DFT results

According to CHGNet 0.3.0 (machine-learned potential), tetrataenite (NiFe) (+0.75% axial strain in the [110] direction) has a lowest optical phonon frequency at Γ (imaginary shown as negative) of 127.9 1/cm. According to GGA-PBEsol, In<sub>3</sub>BAs<sub>4</sub> (Amm2, #38) has a formation enthalpy of 0.07 eV per atom. At the r²SCAN level, V<sub>3</sub>WC<sub>4</sub> (P4/mmm, #123) (remark: doubtful) shows a Voigt–Reuss–Hill shear modulus of 227.2 GPa, a Young's modulus (Voigt–Reuss–Hill average) of 555.6 GPa, an elastic modulus C<sub>33</sub> of 728.7 GPa, a Poisson's ratio (Voigt–Reuss–Hill average) of 0.223, an aggregate compressional wave velocity V<sub>P</sub> of 8.635 km s⁻¹ and a v<sub>t</sub> (polycrystal) of 5.157 km s⁻¹. At the GGA-PBEsol level, ScN (P-6m2, #187) (remark: doubtful: the cell is unstable against strain in DFT) shows an elastic modulus C<sub>11</sub> of 382.6 GPa, an elastic modulus C<sub>12</sub> of 137.5 GPa, an elastic modulus C<sub>13</sub> of 13.30 GPa, an elastic modulus C<sub>33</sub> of 620.4 GPa and an elastic modulus C<sub>44</sub> of -22.16 GPa.